Q: What does r2SCAN meta-GGA give for WCu2Al8 (C2/m) (on the lattice of WMo2Al8)?
A: The density of states within about 0.4 eV of the Fermi level is 0.389 states/eV per atom.

Q: What does HSE06 hybrid DFT give for Pt$_2$PdMn$_3$ (P3m1) (AFM stacking of FM (11-20) layers)?
A: The density of states within about 0.4 eV of the Fermi level is 0.360 states/eV per atom, the largest spin moment on one atom is 4.386 μB and the energy relative to the ferromagnetic start is -191.1 meV per Mn atom.

Task: estimate the HSE06+D3(BJ) result for Pt$_5$S$_3$Se$_6$Te (P3m1) (biaxially strained by +0.75% in the (0001) plane).
Answer: density of states within about 0.4 eV of the Fermi level 0.195 states/eV per atom

Q: What does LDA (VWN) give for W$_3$ZrS$_8$ (P-6m2) (at the lattice parameters of W$_3$VS$_8$)?
A: The density of states within about 0.4 eV of the Fermi level is 0.153 states/eV per atom.

Q: What does vdW-DF2 give for Ta$_{10}$FeCo (I4/mmm)?
A: The density of states within about 0.4 eV of the Fermi level is 0.982 states/eV per atom, the spin polarisation near the Fermi level is 0.89 % and the largest spin moment on one atom is 0.447 μB.

Q: What does HSE06 hybrid DFT give for W$_2$Mo$_2$NbCrC$_6$ (Cm) (biaxially strained by -2.4% in the (001) plane)?
A: The density of states within about 0.4 eV of the Fermi level is 0.233 states/eV per atom, the energy relative to the unstrained cell is 30.26 meV/atom and the mean in-plane stress, positive in tension is -20.66 GPa.

Task: estimate the SOGGA result for CoNi$_7$B$_4$ (Amm2) (uniaxial [001] strain of +1%).
Answer: density of states within about 0.4 eV of the Fermi level 0.727 states/eV per atom, spin polarisation near the Fermi level -7.22 % and largest spin moment on one atom 0.504 μB

Q: What does HSE06 hybrid DFT give for NbMo$_3$SSe$_7$ (P3m1) (biaxially strained by -1.6% in the (0001) plane)?
A: The density of states within about 0.4 eV of the Fermi level is 0.180 states/eV per atom.

Task: estimate the DFT-LDA result for Ti8NiCu3 (P4/mmm).
Answer: density of states within about 0.4 eV of the Fermi level 0.820 states/eV per atom

Q: What does DFT (PBEsol) give for Ag$_3$BiSe$_4$ (Amm2)?
A: The density of states within about 0.4 eV of the Fermi level is 0.528 states/eV per atom and the energy relative to the I-42m order is -1.277 meV/atom.

Q: What does DFT-LDA give for ReTe$_2$ (Pa-3)?
A: The density of states within about 0.4 eV of the Fermi level is 1.087 states/eV per atom.

Q: What does r2SCAN meta-GGA give for HfZrGa$_2$ (C2) (-4.5% (100) biaxial strain, out-of-plane dimension fixed)?
A: The density of states within about 0.4 eV of the Fermi level is 0.509 states/eV per atom, the energy relative to the unstrained cell is 82.62 meV/atom and the mean in-plane stress, positive in tension is -17.04 GPa.